According to rev-vdW-DF2, solid Ti(C12H21Si)2(NH2) (C12H21Si has SMILES Cc1c(C)c([Si](C)(C)C)[c-](C)c1C) (molecular crystal, space group P-1, 2 formula units per primitive cell) has a density ρ of 1.213 g/cc. At the r2SCAN+rVV10 level, tetragonal (P42/nmc) HfO<sub>2</sub> co-doped with 3.12 at.% Sr and 3.12 at.% Mo (cation basis) (stress-free, one quasi-random Hf30SrMoO64 cell) (remark: the tetragonal cell is distorted, and is tetragonal only on average) shows a theoretical density of 10.172 g/cc. At the rev-vdW-DF2 level, solid Fe(C9H10BN6)2 (C9H10BN6 has SMILES c1cnn([BH-](n2cccn2)n2cccn2)c1) (molecular crystal, space group P21/c, 4 formula units per primitive cell) shows a density ρ of 1.541 g/cc and a unit cell dimension along the unique axis of 16.657 Å. At the r2SCAN+rVV10 level, tetragonal (P42/nmc) HfO<sub>2</sub> co-doped with Y on 12.5% and Ge on 6.25% of the cation sites, with compensating vacancies on 3.12% of the O sites (stress-free, one quasi-random Hf26Y4Ge2O62 cell) (remark: the tetragonal cell is distorted, and is tetragonal only on average) shows a theoretical density of 9.576 g/cc and an effective infrared-active mode frequency of 238 cm^-1. At the r2SCAN+rVV10 level, wurtzite-type ZnO containing Zr at 4.17% of cation sites and charge-balancing cation vacancies at 4.17% of cation sites (stress-free, one quasi-random Zn44Zr2O48 cell) shows a theoretical density of 5.644 g/cc, an effective polar phonon frequency (⊥ c) of 388 cm^-1 and an effective polar phonon frequency (∥ c) of 344 cm^-1. At the r2SCAN+rVV10 level, polar Pca2₁ HfO<sub>2</sub> containing Tb on 18.8% of cation sites together with compensating O-site vacancies on 4.69% of O sites (stress-free, one quasi-random Hf26Tb6O61 cell) (remark: the polar phase is strongly distorted) shows a theoretical density of 9.978 g/cc and an effective infrared-active mode frequency of 270 cm^-1. According to DFT (PBEsol), randomly placed Mo atoms on Ti sites in NTi [Fm-3m] (12.0 per 100 lattice sites, or 24% of the Ti sites) has a calculated density of 6.43 g/cc and a volumetric strain with respect to the ideal crystal with an equal number of sites (error bar of at least 0.5 percentage points) of 1.6 %. According to DFT (PBEsol), randomly placed Ru atoms on W sites in W [Im-3m] (3.0 per 100 lattice sites) has a calculated density of 19.5 g/cc and a volumetric strain with respect to the ideal crystal with an equal number of sites (error bar of at least 0.5 percentage points) of -0.4 %. At the rev-vdW-DF2 level, solid Lu(hmds)(C10H9)2 (C10H9 has SMILES Cc1cc2cccc[c-]2c1) (molecular crystal, space group P21/c, 4 formula units per primitive cell, hypothetical packing copied from the Gd analogue) shows a density ρ of 1.597 g/cc and a unit cell dimension along the unique axis of 15.391 Å. According to DFT (PBEsol), randomly placed Co atoms on Ti sites in TiSi2 [Fddd] (11.9 per 100 lattice sites, or 36% of the Ti sites) has a calculated density of 4.59 g/cc and a volumetric strain with respect to the ideal crystal with an equal number of sites (error bar of at least 0.5 percentage points) of -5.5 %. According to rev-vdW-DF2, solid Cr(C6H9)(C5H5)(CO)2 (C6H9 has SMILES C1=CCCC[CH-]1) (molecular crystal, space group P21/c, 4 formula units per primitive cell) has a density ρ of 1.561 g/cc, a unit cell dimension along the unique axis of 7.269 Å and a Γ-point frequency of the lowest optical branch of 33 cm^-1. At the DFT (PBEsol) level, Ni<sub>36</sub>Al<sub>54</sub>N<sub>10</sub> as a non-crystalline solid (melt-quenched) (remark: a learned potential made the glass) shows a mass density ρ of 4.86 g/cc. According to DFT (PBEsol), antisite disorder in CaSi2 [R-3m] (long-range order parameter 0.75, where 1 is ordered and 0 random) (remark: the lattice partly rebuilt itself on relaxing) has a calculated density of 2.47 g/cc and a volumetric strain with respect to the ideal crystal with an equal number of sites (error bar of at least 0.5 percentage points) of 1.3 %. At the rev-vdW-DF2 level, solid Ti2(C7H17N2O)4O2 (C7H17N2O has SMILES CN(C)CC([O-])CN(C)C) (molecular crystal, space group C2/c, 2 formula units per primitive cell, an ordered model of a disordered crystal) shows a density ρ of 1.234 g/cc and a unit cell dimension along the unique axis of 15.894 Å. At the r2SCAN+rVV10 level, monoclinic (P21/c) HfO2 with Ba on 3.12% of the cation sites and Mo on 3.12% of the cation sites (stress-free, one quasi-random Hf30BaMoO64 cell) shows a theoretical density of 9.944 g/cc and an effective infrared-active mode frequency of 330 cm^-1. According to DFT (PBEsol), randomly placed W atoms on Ir sites in Ir [Fm-3m] (2.9 per 100 lattice sites) has a calculated density of 22.6 g/cc and a volumetric strain with respect to the ideal crystal with an equal number of sites (error bar of at least 0.5 percentage points) of 0.3 %.